crystal, space group, theory, remark, result, measured
CsCdAuS2, Cmme, r2SCAN+rVV10, -, high-frequency edge of the phonon DOS 342 cm⁻¹; zone-center wavenumber νLO of the highest longitudinal mode 342 cm⁻¹; mean vibrational frequency 138 cm⁻¹; Debye temperature from the mean lattice vibrational frequency 265 K; max. phononic bandgap width 65 cm⁻¹; energy of zero-point lattice vibrations 25.7 meV atom⁻¹, -
K2Sn2Si2O7, P-3m1, r2SCAN meta-GGA, -, high-frequency edge of the phonon DOS 1089 cm⁻¹; zone-center wavenumber νLO of the highest longitudinal mode 1089 cm⁻¹; mean vibrational frequency 385 cm⁻¹; Debye temperature from the mean lattice vibrational frequency 739 K; max. phononic bandgap width 152 cm⁻¹; energy of zero-point lattice vibrations 71.6 meV atom⁻¹, -
Na2Tm2B2TeO10, P2_1/c, r2SCAN meta-GGA, -, high-frequency edge of the phonon DOS 1475 cm⁻¹; zone-center wavenumber νLO of the highest longitudinal mode 1469 cm⁻¹; mean vibrational frequency 444 cm⁻¹; Debye temperature from the mean lattice vibrational frequency 852 K; max. phononic bandgap width 214 cm⁻¹; energy of zero-point lattice vibrations 82.6 meV atom⁻¹, -
Hf3Nb2Ga3, P63/mcm, r2SCAN meta-GGA, -, high-frequency edge of the phonon DOS 290 cm⁻¹; mean vibrational frequency 159 cm⁻¹; Debye temperature from the mean lattice vibrational frequency 304 K; max. phononic bandgap width 0 cm⁻¹; energy of zero-point lattice vibrations 29.5 meV atom⁻¹; constant-volume specific heat capacity at 298 K 0.203 J/g·K, -
BaGaTeO6, P-31c, r2SCAN meta-GGA, "may be too low, without LO-TO splitting", high-frequency edge of the phonon DOS 687 cm⁻¹, -
TmVO4, I41/amd, r2SCAN meta-GGA, -, high-frequency edge of the phonon DOS 982 cm⁻¹; zone-center wavenumber νLO of the highest longitudinal mode 976 cm⁻¹; mean vibrational frequency 388 cm⁻¹; Debye temperature from the mean lattice vibrational frequency 745 K; max. phononic bandgap width 267 cm⁻¹; energy of zero-point lattice vibrations 72.2 meV atom⁻¹, -
Sc2Ni, Fd-3m, r2SCAN meta-GGA, -, high-frequency edge of the phonon DOS 285 cm⁻¹; mean vibrational frequency 165 cm⁻¹; Debye temperature from the mean lattice vibrational frequency 317 K; max. phononic bandgap width 0 cm⁻¹; energy of zero-point lattice vibrations 30.8 meV atom⁻¹; constant-volume specific heat capacity at 298 K 0.474 J/g·K, "Debye temperature 352 K (fcc, calorimetric, extrapolated to 0 K)"
LiSr2(CN2)I3, Fd-3m, r2SCAN meta-GGA, -, high-frequency edge of the phonon DOS 2091 cm⁻¹; mean vibrational frequency 288 cm⁻¹; Debye temperature from the mean lattice vibrational frequency 552 K; max. phononic bandgap width 726 cm⁻¹; energy of zero-point lattice vibrations 53.5 meV atom⁻¹; constant-volume specific heat capacity at 298 K 0.316 J/g·K, -
eta-Ti4Ni2O, -, r2SCAN meta-GGA, -, high-frequency edge of the phonon DOS 480 cm⁻¹; mean vibrational frequency 248 cm⁻¹; Debye temperature from the mean lattice vibrational frequency 475 K; max. phononic bandgap width 111 cm⁻¹; energy of zero-point lattice vibrations 46.1 meV atom⁻¹; constant-volume specific heat capacity at 298 K 0.471 J/g·K, -
BaIn(BF4)F2, P1, r2SCAN+rVV10, -, high-frequency edge of the phonon DOS 1152 cm⁻¹; zone-center wavenumber νLO of the highest longitudinal mode 1152 cm⁻¹; mean vibrational frequency 321 cm⁻¹; Debye temperature from the mean lattice vibrational frequency 616 K; max. phononic bandgap width 239 cm⁻¹; energy of zero-point lattice vibrations 59.7 meV atom⁻¹, -
CdI2-type cobaltous iodide, -, r2SCAN+U+rVV10, -, high-frequency edge of the phonon DOS 179 cm⁻¹; zone-center wavenumber νLO of the highest longitudinal mode 173 cm⁻¹; mean vibrational frequency 102 cm⁻¹; Debye temperature from the mean lattice vibrational frequency 196 K; max. phononic bandgap width 0 cm⁻¹; energy of zero-point lattice vibrations 19.0 meV atom⁻¹, -
Ca3As4, Fdd2, r2SCAN+rVV10, -, high-frequency edge of the phonon DOS 252 cm⁻¹; zone-center wavenumber νLO of the highest longitudinal mode 252 cm⁻¹; mean vibrational frequency 152 cm⁻¹; Debye temperature from the mean lattice vibrational frequency 292 K; max. phononic bandgap width 0 cm⁻¹; energy of zero-point lattice vibrations 28.3 meV atom⁻¹, -
Ba2Sr2As2O, I4/mmm, r2SCAN+rVV10, -, high-frequency edge of the phonon DOS 422 cm⁻¹; zone-center wavenumber νLO of the highest longitudinal mode 362 cm⁻¹; mean vibrational frequency 133 cm⁻¹; Debye temperature from the mean lattice vibrational frequency 255 K; max. phononic bandgap width 70 cm⁻¹; energy of zero-point lattice vibrations 24.7 meV atom⁻¹, -
V2MoF8, C2/m, r2SCAN+U, "may be too low, without LO-TO splitting", high-frequency edge of the phonon DOS 657 cm⁻¹, -
fluorite-type strontium dichloride, Fm-3m, r2SCAN+rVV10, -, high-frequency edge of the phonon DOS 233 cm⁻¹; zone-center wavenumber νLO of the highest longitudinal mode 233 cm⁻¹; mean vibrational frequency 140 cm⁻¹; Debye temperature from the mean lattice vibrational frequency 268 K; max. phononic bandgap width 0 cm⁻¹; energy of zero-point lattice vibrations 26.0 meV atom⁻¹, "zone-centre LO phonon 243 cm⁻¹ (fluorite), Debye temperature 236.7 K (fluorite, 298 K, from elastic constants, from Hill average velocities, Brillouin scattering elastic constants)"
LiCaBi, Pnma, r2SCAN+rVV10, -, high-frequency edge of the phonon DOS 361 cm⁻¹; mean vibrational frequency 175 cm⁻¹; Debye temperature from the mean lattice vibrational frequency 335 K; max. phononic bandgap width 57 cm⁻¹; energy of zero-point lattice vibrations 32.5 meV atom⁻¹; constant-volume specific heat capacity at 298 K 0.271 J/g·K, -
Ba10(PO4)6S, P-3, r2SCAN meta-GGA, -, high-frequency edge of the phonon DOS 1082 cm⁻¹; zone-center wavenumber νLO of the highest longitudinal mode 1082 cm⁻¹; mean vibrational frequency 392 cm⁻¹; Debye temperature from the mean lattice vibrational frequency 752 K; max. phononic bandgap width 345 cm⁻¹; energy of zero-point lattice vibrations 72.9 meV atom⁻¹, -
Pt2IrO6, C2/m, r2SCAN+rVV10, -, high-frequency edge of the phonon DOS 638 cm⁻¹; zone-center wavenumber νLO of the highest longitudinal mode 625 cm⁻¹; mean vibrational frequency 416 cm⁻¹; Debye temperature from the mean lattice vibrational frequency 798 K; max. phononic bandgap width 77 cm⁻¹; energy of zero-point lattice vibrations 77.3 meV atom⁻¹, -
Ta4CoP, P4/mcc, r2SCAN meta-GGA, -, high-frequency edge of the phonon DOS 367 cm⁻¹; mean vibrational frequency 182 cm⁻¹; Debye temperature from the mean lattice vibrational frequency 348 K; max. phononic bandgap width 0 cm⁻¹; energy of zero-point lattice vibrations 33.8 meV atom⁻¹; constant-volume specific heat capacity at 298 K 0.171 J/g·K, -
21H-carborundum, P3m1, r2SCAN meta-GGA, -, high-frequency edge of the phonon DOS 978 cm⁻¹; zone-center wavenumber νLO of the highest longitudinal mode 978 cm⁻¹; mean vibrational frequency 602 cm⁻¹; Debye temperature from the mean lattice vibrational frequency 1156 K; max. phononic bandgap width 107 cm⁻¹; energy of zero-point lattice vibrations 112.0 meV atom⁻¹, "SiC (3C, F-43m): zone-centre LO phonon 972.7 cm⁻¹ (Raman scattering); SiC (phase not stated): Debye temperature 1200 K (298 K)"
TiCr2AlC2, P63/mmc, r2SCAN meta-GGA, -, high-frequency edge of the phonon DOS 705 cm⁻¹; mean vibrational frequency 390 cm⁻¹; Debye temperature from the mean lattice vibrational frequency 748 K; max. phononic bandgap width 149 cm⁻¹; energy of zero-point lattice vibrations 72.5 meV atom⁻¹; constant-volume specific heat capacity at 298 K 0.545 J/g·K, -
rutile tin(IV) oxide, -, r2SCAN meta-GGA, -, high-frequency edge of the phonon DOS 764 cm⁻¹; mean vibrational frequency 385 cm⁻¹; Debye temperature from the mean lattice vibrational frequency 739 K; max. phononic bandgap width 75 cm⁻¹; energy of zero-point lattice vibrations 71.6 meV atom⁻¹; constant-volume specific heat capacity at 298 K 0.366 J/g·K, Debye temperature 570 K
InMoO4, C2/c, r2SCAN+U, -, high-frequency edge of the phonon DOS 819 cm⁻¹; zone-center wavenumber νLO of the highest longitudinal mode 789 cm⁻¹; mean vibrational frequency 364 cm⁻¹; Debye temperature from the mean lattice vibrational frequency 698 K; max. phononic bandgap width 10 cm⁻¹; energy of zero-point lattice vibrations 67.6 meV atom⁻¹, -
molybdic anhydride, P4/nmm, r2SCAN meta-GGA, "has imaginary modes; may be too low, without LO-TO splitting", high-frequency edge of the phonon DOS 1046 cm⁻¹, -
Cu2Ge2AsP3, C2, r2SCAN meta-GGA, -, high-frequency edge of the phonon DOS 359 cm⁻¹; mean vibrational frequency 215 cm⁻¹; Debye temperature from the mean lattice vibrational frequency 413 K; max. phononic bandgap width 65 cm⁻¹; energy of zero-point lattice vibrations 40.1 meV atom⁻¹; constant-volume specific heat capacity at 298 K 0.408 J/g·K, -
AgZnF4, P2_1/c, r2SCAN meta-GGA, -, high-frequency edge of the phonon DOS 534 cm⁻¹; zone-center wavenumber νLO of the highest longitudinal mode 534 cm⁻¹; mean vibrational frequency 232 cm⁻¹; Debye temperature from the mean lattice vibrational frequency 445 K; max. phononic bandgap width 53 cm⁻¹; energy of zero-point lattice vibrations 43.1 meV atom⁻¹, -
ilmenite-type TlSbO3, -, r2SCAN+rVV10, -, high-frequency edge of the phonon DOS 666 cm⁻¹; zone-center wavenumber νLO of the highest longitudinal mode 663 cm⁻¹; mean vibrational frequency 329 cm⁻¹; Debye temperature from the mean lattice vibrational frequency 631 K; max. phononic bandgap width 115 cm⁻¹; energy of zero-point lattice vibrations 61.2 meV atom⁻¹, -
AgPdP2O7, C2, r2SCAN meta-GGA, "has imaginary modes; may be too low, without LO-TO splitting", high-frequency edge of the phonon DOS 1120 cm⁻¹, -
BiSbS3, Pnma, r2SCAN+rVV10, -, high-frequency edge of the phonon DOS 314 cm⁻¹; zone-center wavenumber νLO of the highest longitudinal mode 314 cm⁻¹; mean vibrational frequency 157 cm⁻¹; Debye temperature from the mean lattice vibrational frequency 302 K; max. phononic bandgap width 0 cm⁻¹; energy of zero-point lattice vibrations 29.2 meV atom⁻¹, -
SrSe2, I4/mcm, r2SCAN+rVV10, -, high-frequency edge of the phonon DOS 269 cm⁻¹; mean vibrational frequency 125 cm⁻¹; Debye temperature from the mean lattice vibrational frequency 241 K; max. phononic bandgap width 74 cm⁻¹; energy of zero-point lattice vibrations 23.3 meV atom⁻¹; constant-volume specific heat capacity at 298 K 0.294 J/g·K, -
lanthanum orthotantalate, P2/c, r2SCAN meta-GGA, -, high-frequency edge of the phonon DOS 817 cm⁻¹; zone-center wavenumber νLO of the highest longitudinal mode 817 cm⁻¹; mean vibrational frequency 341 cm⁻¹; Debye temperature from the mean lattice vibrational frequency 655 K; max. phononic bandgap width 7 cm⁻¹; energy of zero-point lattice vibrations 63.5 meV atom⁻¹, -
Zn(OH)F, Pnma, r2SCAN meta-GGA, -, high-frequency edge of the phonon DOS 3719 cm⁻¹; zone-center wavenumber νLO of the highest longitudinal mode 3719 cm⁻¹; mean vibrational frequency 639 cm⁻¹; Debye temperature from the mean lattice vibrational frequency 1226 K; max. phononic bandgap width 2751 cm⁻¹; energy of zero-point lattice vibrations 118.8 meV atom⁻¹, -